First-principles data

Compound  Space group  Case  Functional  Remark  Result
TaRuRhGe  -  (100)-oriented slab, about 8 Å thick, with Pt for the outermost Rh  HSE06  -  computed VBM–CBM gap 0.00 eV
RhAuGa3  C2/m  (110) surface, 8.7 Å film  PBEsol  -  electronic DOS in a window of about ±0.2 eV centered on the Fermi energy 0.361 states/eV per atom
TiNbCN  P-6m2, No. 187  -  PBEsol  -  electronic DOS in a window of about ±0.4 eV centered on the Fermi energy 0.476 states/eV per atom
MgScCu2  Fm-3m, No. 225  -  HSE06  doubtful: it includes the strain energy of another functional's geometry  formation enthalpy -0.20 eV per atom
CoPt4 (110) surface  I4/m, No. 87  12.9 Å film  MEAM (force field)  -  surface energy per unit area 2.62 J/m^2
Ge4SSeTe2  R3m, No. 160  Bi on the Te site (site 1 of 2), 1 in 8  HSE06  -  computed widest DOS gap near the Fermi level EF 0.279 eV; computed highest occupied to lowest unoccupied eigenvalue gap 0.000 eV
RuPt4Pd  P4/mmm  -  optB88-vdW  -  electronic DOS in a window of about ±0.2 eV centered on the Fermi energy 1.373 states/eV per atom
Ir4CoAl5  P4/mmm, No. 123  -  r2SCAN  without LO-TO splitting  top zone-centre optical mode 462 cm^-1
SrMg3SnN4  Cm  (010) surface, 3.4 Å film  PBEsol  -  surface energy per unit area 1.35 J/m^2
Sn3Ge4Si5  Pm, No. 6  As on the Ge site (next to 2 Ge and 2 Si), 1 in 8  PET-OMat-S (machine-learned potential)  -  substitutional energy 0.25 eV
Ti3In  -  (001)-oriented slab, about 10 Å thick ({10-10} on the underlying hexagonal axes), with Ga for the outermost In  PBEsol  -  mean NN distance 2.774 angstrom; distance between the outermost atomic planes 8.604 angstrom; shortest interatomic distance between a substituted site and the remainder of the film 2.723 angstrom
NbMoSe4  Pmma, No. 51  -  rVV10  -  atomic volume 22.0 A^3/atom
Hf3Ti2S5Se5  Cm, No. 8  -  rVV10  -  electronic DOS in a window of about ±0.4 eV centered on the Fermi energy 0.259 states/eV per atom
Nb2Ti3C5 (100) surface  C2/m, No. 12  8.9 Å film  r²SCAN+SOC  -  surface energy per unit area 3.87 J/m^2
ZrSn2S6  P-31m  sheet, 1 layer  LDA  -  electron effective mass 0.34 m0
MnHgTe2  R-3m, No. 166  -  BEEF-vdW  -  magnetic moment per atom 0.79 Bohr magnetons per atom
β-Al2TiO5  Cmcm  Mn substituting for Ti, 1 in 6  HSE06  -  substitutional energy 5.14 eV
Rh2Co3 (101) surface  I4/mmm, No. 139  5.1 Å film  PBEsol  -  electronic DOS in a window of about ±0.2 eV centered on the Fermi energy 1.565 states/eV per atom; spin polarization near the Fermi level -23.83 %; maximum spin magnetic moment on a single atom 1.921 μ_B
Fe2Co3Pd3 (11-20) surface  P3m1, No. 156  4.0 Å film  HSE06  -  electron work function 4.17 eV
GaAl5N4P2  P3m1, No. 156  neutral N vacancy (site 2 of 4), 36-atom cell  r²SCAN0  doubtful  net spin magnetic moment per cell 0.333 μ_B; maximum spin magnetic moment on a single atom 0.050 μ_B
U2PN2 (10-11) surface  P-3m1, No. 164  8.7 Å film  LDA  doubtful: the average over energy may be far from the value at the Fermi level itself, and can even change the other way  electronic DOS in a window of about ±0.2 eV centered on the Fermi energy 1.888 states/eV per atom
RuRh2Co (110) surface  P4/mmm, No. 123  7.5 Å film  PBEsol  -  mean NN distance 2.490 angstrom; film thickness t from the outermost nuclear positions 5.527 angstrom; minimum atomic pair distance r_min 2.477 angstrom
GaBNP  -  two-dimensional crystal  PBEsol  -  CBM depth below vacuum 4.09 eV
Be2Cd2Zn3S7  Cm, No. 8  In on the Cd site (site 2 of 2), 1 in 6  HSE06  doubtful: it includes the strain energy of another functional's geometry  substitutional energy 1.51 eV
MgLu2TiO6 (11-20) surface  R-3, No. 148  10.9 Å film  BEEF-vdW  -  CBM depth below vacuum 3.12 eV
zinc nitride  Ia-3, No. 206  Li on the Zn site, 1 in 24  HSE06  -  substitutional energy 0.27 eV
Ni5O8  R-3m, No. 166  neutral interstitial Cu, 26-atom cell  r²SCAN+rVV10  doubtful  electronic DOS in a window of about ±0.4 eV centered on the Fermi energy 0.210 states/eV per atom; spin polarization near the Fermi level 80.52 %; net spin magnetic moment per cell 8.999 μ_B; maximum spin magnetic moment on a single atom 1.647 μ_B
In3Ga5As8  Fmm2  Sb substituting for As (next to 4 Ga), 1 in 16  HSE06  -  computed widest DOS gap near the Fermi level EF 0.735 eV; computed highest occupied to lowest unoccupied eigenvalue gap 0.735 eV
Ta2Nb5  R-3m, No. 166  -  r2SCAN  -  atomic volume 18.0 A^3/atom
RhPtGe  F-43m, No. 216  Pd on the Rh site, 1 in 8  r²SCAN-L  doubtful: it includes the strain energy of another functional's geometry  substitutional energy -0.04 eV
strontium peroxide  Cmcm, No. 63  Mg on the Sr site, 25% Mg  mBEEF  -  computed widest DOS gap near the Fermi level EF 3.269 eV; computed highest occupied to lowest unoccupied eigenvalue gap 3.269 eV
Pb2Sn2S3Se  R-3m, No. 166  Ga on the Pb site, 1 in 8  r2SCAN  -  length of lattice vector a 4.180 angstrom; c-axis length 41.08 angstrom; mean distance between the dopant and its 6 nearest neighbours 2.956 angstrom; volume change per atom -1.502 %